1. AlV in Cmmm: DFT-PBEsol volume per atom 13.8 Å³/atom
2. AlInN$_{4}$Sc$_{2}$ in P4mm, biaxial ε$_{∥}$ = +0.75%, (001) plane: DFT-r2SCAN volume per atom 11.2 Å³/atom
3. zinc-blende aluminum phosphide in F$\bar{4}$3m, +1% uniaxial deformation along [110]: rSCAN volume per atom 20.6 Å³/atom
4. KYIn2Cl6 in R3: DFT-r2SCAN volume per atom 32.9 Å³/atom